Computed values

Crystal	Symmetry	Case	Functional	Remark	Result
amorphous Al2O3 surface with an OH density of 7.2 nm⁻²	-	reaction O-H* + HfCl4 → O-HfCl3* + HCl at a full inhibitor layer of (dimethylamino)trimethylsilane (bound by SiMe3(NMe2) + H* → SiC3H9* + C2H7N; 2.7 per nm²), less one molecule per cell,, 1.11 nm² supercell, gas pressure 10 Pa	transition-state theory on optB88-vdW//r2SCAN+rVV10	not checked against measurements; one patch of a glass that a learned potential made; the slab has a lower form; with estimated vibrations	activation energy for reaction out of the adsorbed state from the Arrhenius equation at 250 °C 0.89 eV; base-10 logarithm of the unimolecular rate constant from the adsorbed state in s⁻¹ at 250 °C 4.6; log10(k_rev/s⁻¹) at 250 °C 12.0; lg of the reactive collision probability at the surface at 250 °C 0.0
Li5Ni3N3	P-62m	r2SCAN structure	LAK	-	ballistic conductance per unit area across the (0001) plane 1.28 ×10¹⁵ S/m²; ballistic conductance per unit area across the (10-10) plane 0.111 ×10¹⁵ S/m²; ballistic conductance per unit area across the (11-20) plane 0.115 ×10¹⁵ S/m²; ballistic conductance per unit area across the (10-11) plane 1.09 ×10¹⁵ S/m²
AlN	-	boron–oxygen defect pair (B_Al–O_N), charge state -1	r2SCAN	such values missed their lab check	initial-state N 1s core-level shift ΔE_B with respect to the perfect crystal for the atom at 5.2 Å from the defect centre -0.54 eV
Ru(CH3)(CO)(a) → Ru(CO)(a) + CH3(a) on the ruthenium (0001) surface	-	-	rev-vdW-DF2	-	r(Ru···C) of the scissile bond in the transition structure 3.35 Å; magnitude of the imaginary vibrational wavenumber at the saddle point, slab kept rigid 153 cm-1; q_Bader(ads) at the TS -0.49 e; ZPE(TS) − ZPE(reactant state) -0.02 eV